DFT results

r²SCAN run on potassium iodide, isolated sheet finished: ionization potential = 6.04 eV
LDA run on tungsten ditelluride, isolated sheet, strained +0.75% along both in-plane axes finished: ionization potential = 4.83 eV
optB88-vdW run on W2S3Se, sheet, -0.5% uniaxial strain in its plane, at right angles to a shortest lattice vector (remark: doubtful) finished: ionization potential = 5.53 eV
PW91 run on GST124, isolated sheet (remark: doubtful) finished: ionization potential = 4.65 eV
r²SCAN run on In2SeS, sheet (remark: doubtful) finished: ionization potential = 6.33 eV
HSE06@PBE run on S4 Sn1 Zr1, isolated sheet, strained -1% along both in-plane axes finished: ionization potential = 7.13 eV
PBEsol+D3(BJ) run on Bi1 Sb3 Te6, isolated sheet, strained +0.5% along both in-plane axes finished: ionization potential = 5.07 eV
r2SCAN+rVV10 run on Bi1 Sb3 Se6, isolated sheet finished: ionization potential = 5.79 eV
HSE03 run on platinum diselenide, isolated sheet finished: ionization potential = 6.10 eV
HSEsol run on tungsten diselenide, isolated sheet finished: ionization potential = 5.59 eV
GGA-PBEsol run on ordered W0.75Mo0.25S2, isolated sheet finished: ionization potential = 5.77 eV
GGA-PBE run on S1 Se1 W1, isolated sheet, strained -0.75% along both in-plane axes (remark: doubtful) finished: ionization potential = 5.79 eV
SCAN run on Bi2 Ge1 Te4, isolated sheet finished: ionization potential = 5.24 eV
GGA-PBE run on SnGeBi4Te8, sheet finished: ionization potential = 4.97 eV
HSEsol run on Pb2SSe, sheet (remark: doubtful) finished: ionization potential = 4.73 eV
r²SCAN run on Ga5 In1 Se1 Te5, isolated sheet (remark: doubtful) finished: ionization potential = 5.52 eV